DFT results

PdPt2F9 (No. 150), neutral vacant F site (Va_F) (next to 2 Pt), cell size N_atoms = 36 by PBEsol => average displacement of first-nearest-neighbor atoms away from the defect site -0.196 Å, maximum change in position of a host atom 0.431 Å